We ran one-shot HSE06 on r²SCAN+rVV10 orbitals and geometries on a vacuum-separated HfO2 (-111) slab containing 5 cation layers and constructed from the monoclinic structure (space group P21/c) (after replacement of 2 O with 2 NH per 44 Å² on each of the two surfaces) (remark: not checked against measurements) and found that its surface energy (mean of both faces, relative to the crystal and free NH3 and H2O at 0 K) is 1.80 J/m², its energy relative to the bulk monoclinic (P21/c) phase and free NH3 and H2O at 0 K is 489.7 meV per cation and its energy change from the bare film (per O replaced by NH, taking up NH3 and giving off H2O, negative if favorable) is 0.912 eV.

When a vacuum-separated ZrO2 (011) slab containing 16 cation layers and constructed from the monoclinic structure (space group P21/c) (no adsorbates) is calculated with one-shot HSE06 on r²SCAN+rVV10 orbitals and geometries (remark: not checked against measurements), the surface energy (mean of both faces) is 1.48 J/m² and the energy relative to the bulk monoclinic (P21/c) phase is 219.6 meV per cation.

We ran r²SCAN on r²SCAN+rVV10 geometries on a vacuum-separated Hf0.5Zr0.5O2 (112) slab containing 8 cation planes and constructed from the tetragonal structure (space group P42/nmc) (indexing cell: 3.6 × 3.6 × 5.2 Å, cation order: alternating Hf/Zr planes, HCl coverage: 3 per 37 Å² cell on each face) (remark: not checked against measurements; it may have no barrier to the lower form; only metastable) and found that its surface energy (mean of both faces, relative to the crystal and free HCl at 0 K) is -0.20 J/m² and its energy relative to the bulk monoclinic (P21/c) phase and free HCl at 0 K is 57.6 meV per cation.